* hydrogen-covered germanium (110) surface, reaction Si3H8(g) + H* → Si2H5* + SiH4(g) (exchange with a surface group; the molecule's Si atom gives one of its own H atoms to the leaving group, and takes the surface's) at a surface Ge atom, surface cell area 1.36 nm²: ωB97M-V//r2SCAN+rVV10 (remark: not checked against measurements) Ea (relative to the adsorbed state) 1.70 eV, relative energy of the transition state (zero = separated reactants) 1.27 eV, reverse barrier from the adsorbed products 2.03 eV, Ea,overall incl. desorption (largest energy increase from any state to a later one) 1.70 eV
* siloxane-bridged (0001) surface of α-quartz SiO2, initially bare, after substitution of 2 F for each of 0.7 O atoms per nm², reaction O(surface) + F2(g) → 2 F(surface) + 1/2 O2(g), surface unit cell of 1.44 nm²: rev-vdW-DF2//r2SCAN+rVV10 (remark: not checked against measurements) mean reaction energy between zero coverage and this coverage -4.73 eV